DFT results

MACE-MPA-0 (machine-learned potential) run on Ti2NiAu [P4mm], +1.2% biaxial strain in the (100) plane finished: lowest optical phonon at the zone centre (negative if imaginary) = 110.0 cm⁻¹
MACE-MPA-0 (machine-learned potential) run on W2Ni [I4/mcm] finished: bulk modulus = 258 GPa
r2SCAN run on AlScGa [P63/mmc, #194], lattice parameters set to MgScGa values finished: mean distance to the nearest neighbour = 2.810 Å, mean distance from the Al site to its 14 nearest neighbours = 3.089 Å
r2SCAN run on FeTaF6 [Fm-3m, #225], +2% strain applied along the [001] axis finished: net moment = 0.38 μB/atom
r2SCAN run on SrAgZnGa2 [I-4m2] finished: energy of formation = -0.37 eV/atom
vdW-DF3-opt2 run on Ba3SnTi2O9 [P-3m1, #164] finished: hole mass (harmonic mean over directions) = 1.130 m_e
HSE06+BSE run on Zn5S4Te [I-4, #82] finished: refractive index at 589 nm with excitons = 2.770
r2SCAN run on ScAlN2 [R-3m, #166], 5 GPa finished: lowest optical phonon at the zone centre (negative if imaginary) = 234.7 cm⁻¹, mean lattice thermal conductivity at 300 K = 33.19 W/(m K), lattice thermal conductivity across the c axis at 300 K = 32.85 W/(m K), lattice thermal conductivity along the c axis at 300 K = 33.87 W/(m K), mean lattice thermal conductivity at 300 K with a single isotope of each element = 33.20 W/(m K)